Calculated properties

Compound, Symmetry, Case, Method, Remark, Result, lab value
N₂S₃O₂, C2/c, at 8 GPa, rVV10, -, lowest optical phonon at the zone centre (negative if imaginary) 64.03 cm⁻¹, -
Mo₂V₃, R3̄m, -, HSE06, -, lowest optical phonon at the zone centre (negative if imaginary) 206.8 cm⁻¹, -
ScGeSbTe₄, R3m, -1.5% biaxial strain in the (0001) plane, r²SCAN+rVV10, -, lowest optical phonon at the zone centre (negative if imaginary) 32.82 cm⁻¹, -
YAu2Ge2, I4/mmm, on the lattice of YPd2Ge2, HSE06, -, lowest optical phonon at the zone centre (negative if imaginary) 25.79 cm⁻¹, -
BiYCu₂O₆, R3, -, r2SCAN, doubtful, lowest optical phonon at the zone centre (negative if imaginary) 111.2 cm⁻¹, -
NbNi, P4/mmm, -, PBEsol, -, lowest optical phonon at the zone centre (negative if imaginary) 186.8 cm⁻¹; resistivity from phonons at 300 K (in the basal plane) 15.02 μΩ cm; resistivity from phonons at 300 K (along c) 13.15 μΩ cm; electron-phonon coupling constant λ 0.582; electrons' mean free path at 300 K 4.654 nm, NbNi (amorphous): resistivity 195 μΩ cm (metallic glass)
Zr₃SeS₅, R3, -0.5% biaxial strain in the (0001) plane, rVV10, -, lowest optical phonon at the zone centre (negative if imaginary) 59.87 cm⁻¹, -
AlGaCu, F4̄3m, -, PBEsol, -, lowest optical phonon at the zone centre (negative if imaginary) 191.2 cm⁻¹; electron-phonon coupling constant λ 0.317; electrons' mean free path at 300 K 20.03 nm, -
ordered Sn₀.₁₂₅Ge₀.₆₂₅Si₀.₂₅, Cmm2, -, GFN1-xTB (tight binding), -, lowest optical phonon at the zone centre (negative if imaginary) 48.12 cm⁻¹, -
RuInLiH₆, P312, -, PBEsol, -, lowest optical phonon at the zone centre (negative if imaginary) 66.72 cm⁻¹; mean electronic relative permittivity 5.498; long-wavelength refractive index (mean over directions) 2.345; birefringence (extraordinary less ordinary index) -0.544, -
tetragonal Pt₂Si, -, -, optB88-vdW, -, lowest optical phonon at the zone centre (negative if imaginary) 121.8 cm⁻¹, -
ordered In₀.₅Ga₀.₅P₀.₂₅As₀.₇₅, P3m1, +2.4% uniaxial strain along [0001], r2SCAN, -, lowest optical phonon at the zone centre (negative if imaginary) 41.02 cm⁻¹, -